First-principles data

## C2 Sc3 (R-3m, No. 166)
GGA-PBEsol results
near-Fermi-level density of states (DOS, window half-width ≈ 0.2 eV): 0.354 states/eV per atom
stiffness matrix element C11: 213.8 GPa
stiffness matrix element C12: 60.13 GPa
stiffness matrix element C13: 16.11 GPa
stiffness matrix element C33: 100.9 GPa
stiffness matrix element C44: -0.35 GPa

## KTlGe2Br6 (R3)
MACE-MPA-0 (machine-learned potential) results
polycrystalline shear modulus in the Voigt-Reuss-Hill approximation: 3.21 GPa
polycrystalline Young's modulus (Hill): 8.27 GPa
stiffness matrix element C11: 12.16 GPa
stiffness matrix element C12: 6.18 GPa
stiffness matrix element C13: 4.50 GPa
stiffness matrix element C33: 7.20 GPa

## Mg1 Rh2 Ta1 (Fm-3m, No. 225)
GGA-PBEsol results
calculated E_gap: 0.00 eV

## LiAgTe (Cmme)
HSE results
theoretical density: 4.860 g cm⁻³
average distance from each atom to its closest neighbor: 2.705 Å
a: 6.523 Å
lattice parameter b: 7.418 Å
cell length c: 6.847 Å
avg. NN distance at the Te site (6 neighbors): 2.754 Å

## Bi1 Sb1 Te3 (Cm, No. 8)
LDA results
polycrystalline shear modulus in the Voigt-Reuss-Hill approximation: 18.90 GPa
polycrystalline Young's modulus (Hill): 48.45 GPa
maximum zone-centre phonon frequency ω_max of the modelled cell: 158.6 1/cm
polycrystalline Poisson's ratio ν (Hill average): 0.282

## SrLaBiS (R3m)
HSE results
calculated lowest direct bandgap: 1.002 eV

## MgGeBi2 (I-42d)
r²SCAN results
V/N: 34.4 Å³/atom

## ordered In0.25Ga0.5Al0.25As (R3m, No. 160)
GGA-PBEsol results
V/N: 24.0 Å³/atom

## ordered In0.75Al0.25Sb0.25As0.75 (Cm, No. 8)
PET-OMat-S (machine-learned potential) results
lowest Γ-point phonon frequency excluding acoustic modes (imaginary reported as negative): 37.42 1/cm

## In1 Y2 (P6_3/mmc, No. 194), +1.2% axial strain in the [1-100] direction
mBEEF results
near-Fermi-level density of states (DOS, window half-width ≈ 0.2 eV): 1.296 states/eV per atom

## NaBaSF (P4/nmm), +3.6% uniaxial strain along [001]
TM results
V/N: 22.4 Å³/atom

## Al2 In2 N3 P1 (Cm, No. 8), +1.5% axial strain in the [001] direction
BEEF-vdW results
remark: without LO-TO splitting
maximum zone-center phonon frequency (no LO-TO splitting): 654 1/cm